First-principles data

Crystal	Symmetry	Case	Functional	W-C bond length (most elongated bond of this type) under a tensile strain of 27.5% [Å]	W-C bond length (most elongated bond of this type) under a tensile strain of 30% [Å]
WC	P-6m2, no. 187	WC-type, uniaxial tension along [2-1-10], other stress components relaxed	r2SCAN	2.404	2.418